DFT results

r²SCAN+D4 predicts that NeP2 (P-3m1) has a magnetization M of 0.00 Bohr magnetons per atom.
r²SCAN, with independent particles gives Ba2YReO6 (Fm-3m) an extinction coefficient κ of the film at a wavelength of 365 nm of 0.19 and a refractive index n of the film at 365 nm of 2.62.
DFT-r2SCAN gives CsCu3TiSe4 (P2) a magnetization M of 0.00 Bohr magnetons per atom.
DFT-r2SCAN predicts that Ti2VC3 (Immm) has a ρ(300 K) for 8 nm × 8 nm wire (r2SCAN, SOC-corrected where applicable) of 32.8 uOhm cm, a Drude relaxation time at 300 K (r2SCAN, with any spin-orbit correction) of 8.0 fs, a phonon contribution to the resistivity at 77 K from Ziman's formula with the r2SCAN functional and any spin-orbit coupling (SOC) correction of 1.91 uOhm cm, an unscreened plasma frequency (r2SCAN, spin-orbit corrected where applicable) of 4.71 eV, a temperature coefficient of the phonon-limited resistivity at 300 K (r2SCAN, with any spin-orbit correction) of 0.467 % per K and a ρ_max/ρ_min over directions (r2SCAN, SOC-corrected where applicable) of 1.37.